First-principles data

* F⁻-mediated splitting of GeH₂(OH)-SiH₃ (SiGe model cluster) at its Ge–Si bond under aqueous conditions, 3 further explicit waters, etchant at 1 mol/L, an alternative to the lowest path found, direct path with no adduct: PBE0-D3(BJ)/SMD//B3LYP-D4 (remark: this method missed its lab check; rough, as a constrained structure stands in for a saddle; ωB97M-V's barriers for Ge and SiGe are far above those from measured etch rates) activation free energy at 25 °C (largest rise from the reactants or any earlier minimum) 139.8 kJ mol⁻¹
* isolated system of one neutral lithium atom and one neutral antimony atom, lowest electronic state found, relative to the separate atoms: scalar-relativistic CCSD(T) (remark: not checked against measurements) pair interaction energy at an interatomic distance of 0.1 Å 10194.4 eV, pair interaction energy at an interatomic distance of 0.125 Å 7035.3 eV, pair interaction energy at an interatomic distance of 0.15 Å 5132.6 eV, pair interaction energy at an interatomic distance of 0.2 Å 3058.9 eV, pair interaction energy at an interatomic distance of 0.25 Å 1960.3 eV, pair interaction energy at an interatomic distance of 0.3 Å 1300.5 eV
* bare (110) face of tungsten, (tert-butylimido)tris(dimethylamido)tantalum adsorbed on a full inhibitor layer of aniline (bound by aniline → C6H6N* + ½ H2; 2.0 per nm²), 1.48 nm² cell, gas at 10 Pa: transition-state theory on rev-vdW-DF2//r2SCAN+rVV10 (remark: not checked against measurements; with estimated vibrations) log10 of the equilibrium fractional coverage by the intact molecule at 250 °C, ignoring reactions -7.6
* oxygen vacancy near the a-ZrO₂/a-Al₂O₃ interface, 1.1 Å into the amorphous Al2O3 from interface 2, at a site bonded to 2 Al + 1 Zr, Fermi level at the VBM of amorphous ZrO2, against O2 molecules: HSE06 (remark: one site in one model; not checked against measurements) E^f (q = +1) 2.34 eV, E^f (q = 0) 6.04 eV
* gas-phase reaction GaH2(OtBu) → GaH + tBuOH: transition-state theory on ωB97M-V//PBE0-D3(BJ) (remark: not checked against measurements) log10 k∞ (s⁻¹) at 200 °C -12.1, log10 k∞ (s⁻¹) at 300 °C -7.6, log10 k∞ (s⁻¹) at 400 °C -4.4
* Ir (space group Fm-3m), in shear on (111) along [11-2], other stresses relaxed: r2SCAN Cauchy shear stress τ under 1.4% shear deformation 2.94 GPa, Cauchy shear stress τ under 3.5% shear deformation 7.19 GPa, Cauchy shear stress τ under 7% shear deformation 13.4 GPa, Cauchy shear stress τ under 10.5% shear deformation 18.0 GPa
* CaNi₂Ge₂ (space group I4/mmm): r2SCAN+SOC (remark: not checked against measurements) ballistic conductance per unit area across the (001) plane 0.628 ×10¹⁵ S/m², ballistic conductance per unit area across the (100) plane 0.794 ×10¹⁵ S/m², ballistic conductance per unit area across the (110) plane 0.771 ×10¹⁵ S/m², ballistic conductance per unit area across the (101) plane 0.797 ×10¹⁵ S/m², ballistic conductance per unit area across the (111) plane 0.782 ×10¹⁵ S/m², average Sharvin conductance per unit area over all plane orientations 0.762 ×10¹⁵ S/m²
* LaAlO₃ with an amorphous structure, reaction La-O + HF → La-F + H-O of one molecule with one La-O bond, at one 2.5 Å bond picked as typical, with the attacked La bonded to 6 O, and the leaving O to 1 Al and 3 La at angles of 94°, 98° and 141° to the bond: PBE0-D3(BJ) on r2SCAN+rVV10 geometries (remark: a learned potential made the glass) calculated E_g (Γ point, unreacted cell without the molecule) 6.00 eV
* amorphous 1:4:1 indium-gallium-zinc oxide, O atom (bonded to 2 In and 2 Ga; 3.65 Å from the defect) at interstitial H (charge +1; as a hydroxyl; nearest metals In at 2.5 Å, In at 2.7 Å, Ga at 3.0 Å, In at 3.2 Å and In at 3.3 Å): LAK on r2SCAN geometries (remark: such values missed their lab check; a learned potential made the glass) electric quadrupole coupling constant C_Q of the O-17 nucleus -2.48 MHz
* SiCl4 adsorbed on fluorinated bixbyite Y2O3(111), with 3.1 bridging F per nm², coverage 0.52 per nm², intact: RPA@PBEsol//r2SCAN+rVV10 (remark: not checked against measurements; at best metastable, as a reacted form is lower in r2SCAN+rVV10) adsorption energy (negative if bound) -1.41 eV
* amorphous In-Zn oxide (In:Zn = 5:1), O atom (neighbours In at 2.05 Å (which has 5 O), In at 2.20 Å (5 O), In at 2.23 Å (6 O); 2.36 Å from the defect) at an O vacancy (charge +1; the missing O was bonded to 3 In; nearest metals In at 1.9 Å, In at 2.0 Å, In at 2.1 Å, In at 3.5 Å and In at 3.8 Å): HSE06 on r2SCAN geometries (remark: a learned potential made the glass; it may ionize in a larger cell; this form is never the stable one in HSE06) s-orbital spin population in the atom's PAW sphere 0.007 electrons, n_p↑ − n_p↓ within the atomic PAW sphere 0.033 electrons
* α-cristobalite SiO₂(101) at a single-silanol coverage of 4.9 groups/nm², etch step (*O)3TiF + HCl(g) → (*O)2TiClF···*OH (HCl adding across the Ti-O back bond; Ti in place of the reacting Si atom), 1.63 nm² cell: r2SCAN+rVV10 (remark: not checked against measurements) adsorption energy E_ads before reaction (negative = exothermic) -0.50 eV, reaction energy from separated reactants to product -0.40 eV, ΔE_r for the best of the sites examined (separated reactants to product) -0.78 eV